According to HSE06 on r2SCAN geometries, an O atom (bonded to 3 Ga; 3.32 Å from the defect) at an O vacancy holding one H (charge -1; as H on metal; the missing O was bonded to 3 Ga; nearest metals Ga at 1.5 Å, Ga at 1.7 Å, Ga at 2.2 Å, Ga at 2.9 Å and Ga at 3.4 Å) in amorphous Ga2O3 (remark: such values missed their lab check; a learned potential made the glass; metals trap two of the electrons, and in HSE06 such forms are almost never as stable as charge +1; includes a lasting rearrangement of the glass) has an electric quadrupole coupling constant C_Q of the O-17 nucleus of 5.96 MHz.
According to ωB97X-D3(BJ), gaseous SbCl2(NHMe) (name: dichloro(methylamido)antimony) has a Hirshfeld charge on Sb of 0.49 e, a minimum Hirshfeld atomic charge q(Cl) of -0.20 e, a most positive Cl net atomic charge by Hirshfeld partitioning of -0.18 e and a Hirshfeld charge on the methylamido ligand of -0.11 e.
According to DFT-r2SCAN, Y_Li in ferroelectric LiTaO3 (remark: this charge state isn't settled) has a distance between Y and its nearest neighbor O in the +1 charge state of 2.15 Å and an Y displacement from the ideal lattice site, charge state +1 of 0.25 Å.
According to PBEsol (partly with r2SCAN force constants) + T-matrix and Boltzmann transport, P_i in zinc blende BN (1×10²⁰ cm⁻³ of defects in the +1 charge state, neglecting phonon-carrier scattering) (remark: the same calculation in r2SCAN missed its lab check on dopants that give free carriers; the defect's scattering is probably a little low) has a lattice contribution to the thermal conductivity at 200 K of 359 W m⁻¹ K⁻¹, a lattice contribution to the thermal conductivity at 400 K of 224 W m⁻¹ K⁻¹ and a lattice contribution to the thermal conductivity at 600 K of 200 W m⁻¹ K⁻¹.
At the ωB97M-V//ωB97X-D3(BJ) level, the gas-phase dissociation Hacac⁺ → acac + H⁺ (parent molecule: acetylacetone (enol), acac: the neutral radical of the acetylacetonato ligand) (remark: not checked against measurements) shows a dissociation energy (T = 0 K) of 8.82 eV.
According to ωB97M-V//PBE0-D3(BJ), the gas-phase reaction Si(CH3)3(N(C(CH3)(NCH(CH3)2))(CH(CH3)2)) → CH3CH(CH3)NC(CH3)NC(CH3)CH3 + SiH(CH3)3 (remark: this method missed its lab check on main-group barriers) has a one-step enthalpy of activation, 298 K of 240.9 kJ/mol.
According to transition-state theory on ωB97M-V//PBE0-D3(BJ), the gas-phase reaction PH2(NCO) → PH + HNCO (remark: not checked against measurements; the products need a change of spin) has a log10 k_uni (s⁻¹) in the high-pressure limit at 200 °C of -16.2, a log10 k_uni (s⁻¹) in the high-pressure limit at 300 °C of -10.9 and a log10 k_uni (s⁻¹) in the high-pressure limit at 400 °C of -7.2.
According to DFT-r2SCAN, a Ga atom (bonded to 4 O at 1.79 to 1.98 Å) in amorphous InGaZnO4 generated with a cooling rate of 3 K/ps (defect-free quenched configuration #4) (remark: such values missed their lab check; a learned potential made the glass) has a C_Q (e²qQ/h) of ⁷¹Ga of 34.8 MHz and an EFG asymmetry parameter η of 0.66.
At the DFT-r2SCAN level, a H_i-H_i pair in wurtzite AlN (ground-state structure at each charge state q) (remark: the pair may not be bound; not checked against measurements) shows a trap level E_t − E_v (2−/0) of 3.61 eV, a pressure coefficient of ε(0/-2) − E_V of 11 meV/GPa and a d[E_C − ε(0/-2)]/dP of 31 meV/GPa.
At the r2SCAN+rVV10//rev-vdW-DF2 level, the reaction Mo(CH2CHCH2)Cp(CO)2* + O* → Mo(CH2CHCH2)Cp(CO)* + CO2* on Mo(110) (remark: this method puts whole depositions too far uphill) shows a ΔE_rxn (species adsorbed separately) of 1.50 eV.
According to r2SCAN on r2SCAN+rVV10 geometries, a substrate-free HfO2 film with a thickness of 6 cation layers, cut parallel to the (001) plane of the polar Pca21 crystal (polar c axis, 3 H2O adsorbed on each surface per 26 Å² cell, surfaces labeled by the as-cut polarization) (remark: not checked against measurements; the film left that phase as it relaxed, and what it became depends on the search) has a slab energy in excess of the bulk crystal and free H2O at 0 K, divided by the total area of both surfaces of -0.406 J/m² and an E_form from bulk monoclinic P21/c and free molecular H2O at 0 K of -49.1 meV per cation.
At the harmonic transition-state theory on optB88-vdW//rev-vdW-DF2 level, the reaction Ti(N(CH3)2)(Cp)* → Ti(Cp)* + N(CH3)2* on Al-terminated Al3Ti(110) (remark: the same calculation in rev-vdW-DF2 missed its lab check on barriers; the program warned about an electronic state) shows a log10 k_f(200 °C) in s⁻¹ of 4.0, a log10 k_f(300 °C) in s⁻¹ of 5.6, a log10 k_f(400 °C) in s⁻¹ of 6.7 and a base-10 logarithm of the per-site reverse rate constant in s⁻¹ at 300 °C and unit coverages of 4.9.